Within PET-MAD-S 1.6+D3(BJ) (machine-learned potential), AlInGa4SeS5 (Cm) is found to have a bulk modulus of 36 GPa.
Sc3ZnAl2 (P4/mmm) was studied in OFR2, where its density of states within about 0.4 eV of the Fermi level equals 0.551 states/eV per atom.
Within HSE06 hybrid DFT, the BaY2S3 (10-10) surface (P-3m1) (6.9 Å thick layer) is found to have a work function of 3.66 eV.
Within DFT-LDA, a neutral As-on-In antisite (next to 1 As and 3 P) in In2PAs (Pca21) (32-atom cell) is found to have a calculated widest gap near the Fermi level of 0.237 eV and a calculated gap between filled and empty levels of 0.237 eV.
the SmPdP (11-20) surface (P63/mmc) (6.2 Å thick layer) was studied in DFT (PBEsol), where its work function equals 3.91 eV.
A sheet of ThNAt (P4/nmm) (N = 3 layers) was studied in r²SCAN+rVV10, where its ionization energy equals 5.81 eV.
Within r2SCAN meta-GGA, the point defect Ni_{Co} in Y2CoPtC (P4/mmm) (1/6 substitution) is found to have a density of states within about 0.4 eV of the Fermi level of 0.449 states/eV per atom.
Within DFT-LDA, the Cu4Al (0001) surface (P-3m1) (20.3 Å thick layer) (remark: doubtful: it includes the strain energy of another functional's geometry) is found to have a surface energy of 1.78 J/m2.
the TaW2Mo4 (110) surface (I4mm) (11.1 Å thick layer) was studied in DFT (PBEsol), where its work function equals 4.66 eV.
TaWMoSi6 (I4mm) was studied in rev-vdW-DF2, where its density of states within about 0.2 eV of the Fermi level equals 0.195 states/eV per atom.
Within BEEF-vdW, the CdZn2O3 (010) surface (Cc) (5.0 Å thick layer) (remark: doubtful: it includes the strain energy of another functional's geometry) is found to have a surface energy of 0.92 J/m2.
Within r2SCAN meta-GGA, Ca2Rh3Zn (R-3m) is found to have a lattice constant a of 5.432 Å and a lattice constant c of 12.42 Å.
Within r2SCAN meta-GGA, a neutral Sb vacancy (next to 5 Ga and 2 Sb) in InGa3AsSb3 (Cm) (32-atom cell) is found to have a density of states within about 0.4 eV of the Fermi level of 0.364 states/eV per atom.
Within BEEF-vdW, Fe substituting for Pt (next to 8 Pt and 4 Y) in YMnPt6 (P4/mmm) (1 in 24) (remark: doubtful: it includes the strain energy of another functional's geometry) is found to have a substitution energy of 1.24 eV.
Within DFT-LDA, the TiPd2Zn3 (110) surface (P4mm) (4.5 Å thick layer) is found to have a net magnetic moment of 0.05 μB/atom.
Within DFT-LDA, the point defect V_{Se}[0] (next to 3 Cu and 1 Si) in Cu2SiSe3 (Imm2) (30 atoms/cell) is found to have a density of states within about 0.4 eV of the Fermi level of 0.166 states/eV per atom.